First-principles data

crystal, space group, functional, maximum magnetic moment on an individual atom [Bohr magnetons], saturation magnetic polarisation Js [T], energy of the lowest non-ferromagnetic order relative to the ferromagnetic state [meV per magnetic atom]
Ca2RuTcO6, P21/c, r2SCAN, 1.49, 0.00, -89
GaRuO4 (gallium ruthenium oxide), "P21/c, #14", r2SCAN, 1.40, 0.00, -157